Task: estimate the DFT (LDA) result for Al₃GaTe₂Se₂ (space group #5) (remark: doubtful: it includes the strain energy of another functional's geometry).
Answer: E_form -0.2 eV atom⁻¹

Q: What does DFT (PBEsol) give for Ni₃Fe intermetallic (space group #139)?
A: The a is 3.484 angstrom, the unit-cell edge length c is 6.977 angstrom, the density ρ is 9.094 g cm⁻³, the avg. NN distance rNN is 2.464 angstrom and the minimum nearest-neighbour distance is 2.464 angstrom.

Task: estimate the DFT (PBEsol) result for a (110)-oriented surface of indium(III) nitride (InN) (space group #216) (8.8 Å thin film).
Answer: avg. NN distance rNN 2.116 angstrom, slab thickness between the outermost nuclei 7.168 angstrom and minimum nearest-neighbour distance 2.060 angstrom

Q: What does DFT (PBE) give for Li₄Cd₂SnPd intermetallic (space group #123)?
A: The mean atomic volume is 17 Å3/atom.

Q: What does BLYP give for Cd substituting for In in InBN2 (space group P-4m2) (1 in 8) (remark: doubtful: the moment doesn't fit the electron count, so bands are partly filled on this k-mesh)?
A: The net spin magnetic moment per cell is 0.811 μ_B and the maximum site-projected spin moment is 0.121 μ_B.

Task: estimate the PBE0@PBE result for a sheet of AlCl3 (space group C2/m) (3 layers).
Answer: electron affinity (EA) 1.7 eV

Q: What does DFT (PBE) give for ordered Sn₀.₀₆₂₅Ge₀.₀₆₂₅Si₀.₈₇₅ (space group #38)?
A: The hole eff. mass (directional harmonic avg.) is 0.200 mₑ and the mixing energy relative to GeSi₇ and SnSi₇ in the I4̄2m structure is 4.023 meV/atom.

Q: What does DFT (PBE) give for fcc platinum?
A: The electronic density of states near the Fermi level (within about 0.2 eV) is 1.883 states/eV per atom and the mean Fermi speed is 4.063 10⁵ m/s.

Task: estimate the DFT (PBE) result for the (100) surface of BaClBr (space group P4/nmm) (7.4 Å film).
Answer: avg. NN distance rNN 3.096 angstrom, slab thickness between the outermost nuclei 7.119 angstrom and minimum nearest-neighbour distance 2.957 angstrom

Q: What does DFT (PBEsol) give for a La-for-Sr substitution (La_Sr) in SrCaC₂As₄ (space group #47) (sublattice concentration 1/4)?
A: The electronic density of states near the Fermi level (within about 0.4 eV) is 0.273 states/eV per atom.

Task: estimate the PET-OMat-S (machine-learned potential) result for In substituting for Al (site 1 of 4) in NaZrAl4 (space group Pm) (1 in 16).
Answer: substitutional energy 0.1 eV

Q: What does DFT (PBE) give for lanthanum lutetium oxide (LaLuO₃) (space group #11) (remark: doubtful)?
A: The hole eff. mass (directional harmonic avg.) is 3.797 mₑ.

Task: estimate the DFT (PBEsol) result for a (100)-oriented surface of TaWN₂ (tantalum tungsten nitride) (space group #31) (7.6 Å thin film).
Answer: WF 3.8 eV

Task: estimate the DFT (PBE) result for Cu₂InAlO₄ (copper indium aluminum oxide) (space group #12).
Answer: Debye temperature from elastic constants 441.6 K

Q: What does r2SCAN+rVV10 give for a neutral Ga-on-Se antisite (site 1 of 2) in gamma-GaSe (space group R3m) (under +2% of biaxial strain in the (0001) plane, 28-atom cell, Se-rich) (remark: doubtful: it includes the strain energy of another functional's geometry)?
A: The defect formation energy is 4.4 eV.

Q: What does DFT (PBE) give for the (001) surface of RhGe (space group Pnma) (12.9 Å film) (remark: doubtful: it includes the strain energy of another functional's geometry)?
A: The E_surf is 1.6 J m-2.

Q: What does PET-OMat-S+D3(BJ) (machine-learned potential) give for a P-for-S substitution (P_S) in 2H-molybdenum disulphide (doped at 1 in 16, biaxially strained by +1.5% in the (0001) plane)?
A: The substitutional energy is 1.5 eV.

Q: What does DFT (PBE) give for a neutral Ga-site vacancy (V_Ga) (site 2 of 2) in ordered Ga₀.₅Al₀.₅N (space group #156) (32-atom supercell) (remark: doubtful: the moment doesn't fit the electron count, so bands are partly filled on this k-mesh)?
A: The net spin magnetic moment per cell is 1.73 μ_B and the maximum site-projected spin moment is 0.396 μ_B.

Task: estimate the DFT (PBEsol) result for a (010)-oriented surface of hafnium orthosilicate (HfSiO₄) (space group #65) (9.8 Å thin film).
Answer: electron affinity (EA) 5.8 eV

Q: What does DFT (PBE) give for a Zr-for-Lu substitution (Zr_Lu) in LuIn₃ intermetallic (space group #221) (sublattice concentration 1/8)?
A: The electronic density of states near the Fermi level (within about 0.4 eV) is 0.370 states/eV per atom.

Q: What does optB88-vdW give for a nanosheet of Ti₂CO₂ (space group #119) (number of layers: 2)?
A: The ionization potential (IP) is 7.0 eV.

Q: What does DFT (PBE) give for a neutral As-site vacancy (V_As) (next to 3 Al and 1 In) in Al₃InPAs₃ (space group #38) (32 atoms per supercell, pure elements as reference) (remark: doubtful: it includes the strain energy of another functional's geometry)?
A: The defect formation energy is 3.1 eV.

Q: What does DFT (PBE) give for a neutral W-site vacancy (V_W) in cubic tungsten(VI) oxide (in the tungsten-rich limit, using a cell of 32 atoms) (remark: doubtful: it includes the strain energy of another functional's geometry)?
A: The defect formation energy is 18.0 eV.

Task: estimate the DFT (PBE) result for MnFe3 (space group R-3m).
Answer: electronic density of states near the Fermi level (within about 0.4 eV) 1.168 states/eV per atom, spin polarization near the Fermi level 44.07 % and maximum site-projected spin moment 2.037 μ_B